Task: estimate the MACE-MPA-0+D3(BJ) (machine-learned potential) result for ordered Mg$_{0.25}$Cd$_{0.5}$Zn$_{0.25}$O (space group P3m1, trigonal).
Answer: second-order elastic constant C$_{44}$ 15.31 GPa